Computed values

| Crystal | Space group | experiment | Functional | Remark | Formation energy [eV atom⁻¹] |
|---|---|---|---|---|---|
| Au2Cu2Sn | I4mm | - | DFT-PBEsol | - | -0.02 |
| Ir3 Ru1 | I4/mmm | - | PET-OMAD-S (machine-learned potential) | - | -0.02 |
| B4 Co4 Nb1 Ta1 | Cmmm | - | DFT-r2SCAN | - | -0.50 |
| Al1 Ga3 In2 Sb6 | P3m1 | - | DFT-r2SCAN | - | -0.21 |
| Ge2 Ru2 Sr1 Y1 | P4mm | - | DFT-PBEsol | - | -0.57 |
| O2 Sn1 | P6_322 | O2 Sn1 (cassiterite, P42/mnm): formation enthalpy -580.8 kJ/mol (298.15 K) | DFT-HSE06 | - | -1.29 |
| Ag1 Cu1 Ge1 Hg1 S4 | I-4 | - | MS2 | - | -0.21 |
| In1 O2 Sb1 | R-3m | - | optB86b-vdW | - | -1.35 |
| Ti1 Zn3 | P4/mmm | - | SevenNet-0 (machine-learned potential) | - | -0.17 |
| Zr8AlIn | P4/m | - | DFT (LDA) | doubtful: it includes the strain energy of another functional's geometry | -0.18 |
| Au5 Cr2 Rh1 | I4/mmm | - | DFT-r2SCAN | - | -0.04 |
| As1 B1 Mg3 O3 | P6_3/mmc | - | DFT-PBEsol | - | -1.95 |
| Ag1 Pd1 Sn4 | P4/mmm | - | DFT-r2SCAN | - | -0.10 |
| As2 Ba1 La1 Pd2 | P-3m1 | - | PET-OMat-S (machine-learned potential) | - | -1.12 |
| Hf3NbC4 | Cmmm | - | SOGGA | - | -0.94 |
| Al1 Se1 | C2/m | - | rev-vdW-DF2 | - | -0.69 |
| KAgSe | P63/mmc | - | BEEF-vdW | - | -0.73 |
| C1 Cs1 F1 O3 Pb1 | P-6m2 | - | DFT-PBEsol | - | -1.85 |
| Ag1 B1 O2 | Cc | - | DFT (LDA) | doubtful: it includes the strain energy of another functional's geometry | -1.66 |
| Al2 Be2 N3 P3 Si2 | P1 | - | DFT-HSE06 | doubtful: it includes the strain energy of another functional's geometry | -0.65 |
| K1 S5 Tl1 | Cm | - | DFT-PBEsol | - | -0.38 |
| Ba1 Mn2 Sn2 | I4/mmm | - | PET-OMat-S (machine-learned potential) | - | -0.15 |
| Ru2 Si3 | I4/mmm | - | DFT-PBEsol | - | -0.45 |
| MgHfGa2 | P4/mmm | - | DFT-r2SCAN | - | -0.36 |